The reaction Si-CH3 + H2S → Si-SH + CH4 of one molecule with one Si-CH3 bond in methyl-terminated OSG (SiCOH) with Me/Si ≈ 0.67 (Si$_{27}$C$_{18}$O$_{45}$H$_{54}$ cell) (at one 1.84 Å bond picked for a low product, with the attacked Si bonded to 3 O and 1 C, and the leaving C to 3 H and 1 Si at angles of 110°, 111° and 111° to the bond, before the molecule comes) was studied in r2SCAN+rVV10 (remark: the glass is a bond-switching model), where its net charge on the attacked Si by Bader partitioning equals 3.16 e and its leaving C Bader charge equals -0.77 e.

Within r2SCAN, an O atom (bonded to 3 In and 1 Zn; 2.98 Å from the defect) at an O vacancy (charge 0; the missing O was bonded to 4 In; nearest metals In at 2.2 Å, In at 2.2 Å, In at 2.4 Å, In at 2.4 Å and In at 3.1 Å) in a-InGaZnO (In:Ga:Zn = 4:2:3) (remark: such values missed their lab check; a learned potential made the glass) is found to have a ¹⁷O C_Q of 3.32 MHz and an asymmetry parameter η of the electric field gradient tensor of 0.75.

Within LAK on r2SCAN geometries, an H atom (neighbours In at 1.78 Å (which has 5 O), In at 1.98 Å (5 O); nearest O at 2.61 and 2.65 Å) at interstitial H (charge -1; as H on metal; nearest metals In at 1.8 Å, In at 2.0 Å, Ga at 3.2 Å, In at 3.3 Å and Zn at 3.5 Å) in a-InGaZnO (In:Ga:Zn = 10:1:1) (remark: such values missed their lab check, which had only other elements; a learned potential made the glass; usually not the lowest form at this charge) is found to have a ²H quadrupole coupling constant C_Q of 0.073 MHz and an asymmetry parameter η of the electric field gradient tensor of 0.19.

Within ωB97M-V without VV10//ωB97X-D3(BJ), gaseous NbCl4(SMe) (name: tetrachloro(methanethiolato)niobium) is found to have a dipole moment of 2.17 D.

Within optB88-vdW//rev-vdW-DF2, the reaction chd* → cyclo[CH2CHCHCHCHCH]* + H* on Si-terminated TiSi(210) (axes b < c < a) (chd: 1,3-cyclohexadiene) (remark: the same calculation in rev-vdW-DF2 missed its lab check) is found to have an activation energy from the adsorbed reactant of 0.64 eV and a transition-state energy relative to the gas-phase reactant of -0.54 eV.

Within r2SCAN with HSE06 band edges, $\mathrm{Re_{Al}}$ in wurtzite AlN in P6$_{3}$mc (remark: spin-orbit coupling matters here, and is left out; less sure for a partly filled d or f shell; an unsure finite-size correction; the host's gap may be too narrow) is found to have a (+3/+2) thermodynamic transition level above the valence band edge of 0.69 eV and a (+3/+2) thermodynamic transition level below the conduction band edge of 4.91 eV.

The ($\mathrm{N_{i}}$–$\mathrm{O_{i}}$) defect complex in diamond cubic Si in Fd$\bar{3}$m (charge +1, Cs symmetry, local vibrational mode: the highest of 6) was studied in PBEsol at r2SCAN's lattice, where its harmonic wavenumber for a supercell of 64 lattice sites with single-k-point sampling equals 987 cm^-1.

an intermediate of the gas-phase ligand exchange TiCpCl3 + AlH3 → TiHCpCl2 + AlH2Cl (singlet, with both the reactant and the product bonds) was studied in r2SCAN-D4//ωB97X-D3(BJ) (remark: not checked against measurements), where its H$_{rel}$ (298 K, separated reactants as zero) equals -92.2 kJ mol⁻¹.

the gas-phase dissociative electron attachment e⁻ + CrCl4 → CrCl3 + Cl⁻ was studied in ωB97M-V//ωB97X-D3(BJ) (remark: not checked against measurements; unsure, as CCSD(T) disagrees), where its thermochemical threshold at 0 K equals -1.32 eV.

A Ga atom (bonded to 4 O; 3.22 Å from the defect) at an O vacancy holding one H (charge +1; as H on metal; the missing O was bonded to 1 In, 1 Ga and 1 Zn; nearest metals Ga at 1.8 Å, Zn at 1.9 Å, In at 2.2 Å, Zn at 3.2 Å and Ga at 3.2 Å) in amorphous InGaZnO4 (cooled at 270 K/ps) was studied in LAK on r2SCAN geometries (remark: such values missed their lab check; a learned potential made the glass), where its ⁷¹Ga C_Q equals -12.2 MHz.

dmap adsorbed on Ni-terminated δ-Ni2Si(100) (axes b < a < c) (dmap: 1-dimethylamino-2-propoxide) was studied in rev-vdW-DF2 (remark: this method missed its lab check), where its formation energy with CH$_{4}$(g), H$_{2}$O(g), NH$_{3}$(g) and H$_{2}$(g) as reference species equals 2.61 eV.

an added Al atom in a-TiO$_{2}$ (E$_{F}$ = E$_{g}$/2 above the VBM) was studied in r2SCAN+rVV10 on r2SCAN geometries (remark: not checked against measurements; a learned potential made the glass), where its preferred charge state equals 3 e.

Within r2SCAN-D4//ωB97X-D3(BJ), the gas-phase dissociation Ti(NHMe)(OMe)3 → Ti(NHMe)(OMe)2 + OCH3 (remark: not checked against measurements) is found to have a bond dissociation energy at 0 K of 4.10 eV.

Within RPBE//rev-vdW-DF2, the bond scission of adsorbed HCO that gives CH* and O* on rhodium (211) is found to have an activation energy from the adsorbed reactant of 0.70 eV.

the reaction Ru(EtCp)(dmpd)* + O* → Ru(CH3C(CH)CHC(CH2)CH3)(EtCp)* + OH* on Ru(10-15) (dmpd: 2,4-dimethylpentadienyl) was studied in rev-vdW-DF2, where its stretched C-H bond length in the TS geometry (bond breaking) equals 1.35 Å, its transition-state H–O distance for the bond being formed equals 1.35 Å, its modulus of the imaginary harmonic frequency of the transition structure on a rigid slab equals 1308 cm^-1, its net Bader charge of the adsorbate at the transition state equals -1.28 e and its ΔE$_{ZPE}$‡ for the forward reaction equals -0.22 eV.

Within r2SCAN+rVV10//rev-vdW-DF2, CH3C(O)CHC(CH2)O adsorbed on Ni/Si-terminated NiSi(010) (axes b < a < c) (remark: the same calculation in rev-vdW-DF2 missed its lab check) is found to have a formation energy referenced to gas-phase CH$_{4}$, H$_{2}$O and H$_{2}$ of 3.19 eV.

Within LAK on r2SCAN geometries, an H atom (neighbours Ga at 1.60 Å (which has 4 O), Ga at 2.13 Å (4 O); nearest O at 2.39 and 2.53 Å) at an O vacancy holding one H (charge -1; as H on metal; the missing O was bonded to 3 Ga; nearest metals Ga at 1.7 Å, Ga at 1.8 Å, Ga at 2.5 Å, Ga at 3.0 Å and Ga at 3.7 Å) in Ga$_{2}$O$_{3}$ with an amorphous structure (remark: such values missed their lab check, which had only other elements; a learned potential made the glass; metals trap two of the electrons, and in HSE06 such forms are almost never as stable as charge +1) is found to have a ²H quadrupole coupling constant C_Q of 0.066 MHz and an asymmetry parameter η of the electric field gradient tensor of 0.25.

Ir on Hf's site in HfO2 in Pca21 was studied in HSE06, where its ZPL (e⁻ capture at q = 0) equals 3.41 eV, its Franck–Condon relaxation energy on electron trapping by the 0 charge state equals 1.01 eV, its average phonon energy for electron capture in charge state 0 equals 71 meV, its S (Huang–Rhys, lower bound) for e⁻ capture at q = 0 equals 14.1, its classical barrier height E$_{b}$ for radiationless electron capture at defect charge 0 equals 1.42 eV and its luminescence peak if a centre of charge 0 captures an electron radiatively equals 2.40 eV.

$\mathrm{Cl_{i}}$ in ferroelectric LiTaO$_{3}$ in R3c was studied in r2SCAN with HSE06 band edges (remark: a lower state may be missing; such peaks were too low in GaN), where its luminescence peak if a centre of charge 0 captures an electron radiatively equals 1.44 eV.

$\mathrm{H_{i}}$ in α-Al$_{2}$O$_{3}$ in R$\bar{3}$c (charge state +1, free-carrier scattering neglected, defect concentration 1 × 10²⁰ cm⁻³, directionally averaged) was studied in PBEsol (partly with r2SCAN force constants) + T-matrix and Boltzmann transport (remark: the same calculation in r2SCAN missed its lab check on dopants that give free carriers; the defect's scattering is probably a little low), where its drop in κ$_{lat}$ at T = 300 K equals 7.7 % and its 300 K thermal resistivity rise due to defects equals 2.3 m K/kW.

the gas-phase dissociative electron attachment e⁻ + SeMe(vinyl) → SeMe⁻ + C2H3 was studied in r2SCAN-D4//ωB97X-D3(BJ) (remark: not checked against measurements), where its thermochemical threshold at 0 K equals 1.33 eV.

Within PBEsol, polar orthorhombic (Pca21) ZrO2 with Ti on 3.12% of the cation sites (stress-free, one quasi-random Zr31TiO64 cell, uniform polarization reversal with the polar and spacer layers swapping roles) (remark: not checked against measurements; another path to the same state is lower) is found to have an activation barrier for ferroelectric switching of 97.0 meV per formula unit.

The removal of one surface atom as CuCl2(g) on copper (100) surface, bare before adsorption, with 7.9 × 10¹⁴ Cl atoms/cm² adsorbed (1.01 nm² slab cell) was studied in RPBE//r2SCAN+rVV10 (remark: not checked against measurements; an upper bound), where its lowest removal energy found among the sites, with any ligands supplied by the surface equals 2.12 eV.

the electron-induced loss of a singly charged chlorine cation from gas-phase WO$_{2}$Cl leaving neutral WO$_{2}$ and 2 free electrons was studied in CCSD(T)//ωB97X-D3(BJ) (remark: not checked against measurements; some of this molecule's thresholds have a large triples correction), where its thermochemical threshold at 0 K equals 17.66 eV.

Within LDA on r2SCAN+rVV10 geometries, a free-standing (001) film of 6 cation layers cut from polar orthorhombic (Pca21) HfO2 (polar axis c, 1×2 cell, with 2 × (OH⁻ added on the positive face and H⁺ added on the negative face), doped with 1 Ca for Hf and 1 O vacancy per 52 Å² cell, dopants in the outermost cation layer at the polarization's negative face) (remark: not checked against measurements) is found to have a solution energy (taking up rock-salt CaO and giving off monoclinic HfO2) of -1.063 eV per Ca.

Within RPBE//rev-vdW-DF2, the surface dissociation step AlF$_{2}$I* + * → AlFI* + F* on Al/Ir-terminated IrAl(110) is found to have a transition-state energy relative to the gas-phase reactant of -0.76 eV.

Within rev-vdW-DF2, the EtCp-covered Ir(111) surface (2.5 ligands/nm²) with one H adatom added (slab cell with a surface area of 1.61 nm²) is found to have a nearest-neighbour H_ads–Ir_surf distance of 1.60 Å.

the gas-phase reaction TiCp(OEt)3 → TiCp(OEt)2 + OEt was studied in a collision-limit estimate on PBE0-D3(BJ) (remark: not checked against measurements), where its upper limit of log10 k∞ (k∞ in s⁻¹) at 200 °C equals -15.6, its upper limit of log10 k∞ (k∞ in s⁻¹) at 300 °C equals -9.3 and its upper limit of log10 k∞ (k∞ in s⁻¹) at 400 °C equals -4.8.

platinum cadmium phosphide (Pt$_{5}$CdP) in P4/mmm (at the r2SCAN equilibrium geometry) was studied in r2SCAN, where its ⟨v$_{F}$⟩ equals 6.09 ×10⁵ m/s.

Within ωB97M-V//ωB97X-D3(BJ), the gas-phase dissociative electron attachment e⁻ + i-C4H10 → iPr + CH3⁻ (parent molecule: isobutane) (remark: not checked against measurements) is found to have a thermochemical threshold at 0 K of 3.63 eV.

Within HSE06 ΔSCF on r2SCAN geometries, an O atom (of a hydroxyl; neighbours Ga at 2.12 Å (which has 5 O), In at 2.23 Å (5 O), In at 2.25 Å (5 O); H at 0.989 Å; 0.99 Å from the defect) at interstitial H (charge +1; as a hydroxyl; nearest metals In at 2.4 Å, Ga at 2.6 Å, In at 2.7 Å, In at 2.9 Å and Ga at 3.2 Å) in amorphous In-Ga-O with In:Ga = 3:1 (remark: a learned potential made the glass; without the cell's charged background, about 0.2 eV higher per unit of positive charge) is found to have an O 1s binding energy relative to the average for oxygen in the defect-free film of 2.22 eV.

an isolated Au adatom on clean β-Mo$_{2}$N(001) (prior to any reaction with the substrate) was studied in r2SCAN+rVV10 (remark: this method missed its lab check; the slab's magnetism may be an artefact), where its adsorption energy relative to the isolated gas-phase atom (positive = exothermic) equals 3.98 eV.